Calculated properties

* orthorhombic Al4NP2As (Pmm2), +0.5% uniaxial strain along [001]: HSE theoretical lowest direct bandgap 1.523 eV
* orthorhombic BaLaAuS3 (Cmcm): HSE theoretical energy gap 2.53 eV
* M-type LuTaO4 (C2/c), -0.8% biaxial strain in the (001) plane: r2SCAN+SOC theoretical energy gap 4.51 eV
* LaY3Co4 (Imm2): MACE-MPA-0 (machine-learned potential) bulk modulus K 81 GPa
* cubic CdAl3N (Pm-3m): HSE (remark: without LO-TO splitting) maximum zone-center phonon frequency (no LO-TO splitting) 373 1/cm
* SrYPt2Zn2 (P-3m1): revTPSS (remark: doubtful) density of states within about 0.2 eV of the Fermi energy 0.567 states/eV per atom
* D03 Mn3Ga (Fm-3m): LDA (remark: not the ground state; doubtful) theoretical energy gap 0.00 eV; vs observed: Mn3Ga (tetragonal DO22, I4/mmm): band gap = 0 eV (a metal, no gap)
* cubic AlNbO4 (F-43m): GGA-PBEsol (remark: doubtful) hole eff. mass (directional harmonic avg.) 2.318 m₀